DFT results

When SbF$_3$ (space group R-3, No. 148) is calculated with r2SCAN+D4, the magnetization M is 0.00 Bohr magnetons per atom.